compound, space group, functional, result
Ga2 N4 Si1 Zn1, "I-42m, No. 121", PET-MAD-S 1.6 (machine-learned potential), average volume per atom 10.8 Å³/atom
Ag1 Cd1 Zr4, "P4/mmm, No. 123", DFT (PBEsol), mean density of states in a window of roughly ±0.2 eV centred on E_F 0.929 states/eV per atom; isotropic shear modulus μ (Hill approximation) 31.29 GPa; Young's modulus E in the Hill approximation 84.63 GPa; elastic constant C11 135.2 GPa; elastic constant C12 49.61 GPa; elastic constant C13 96.47 GPa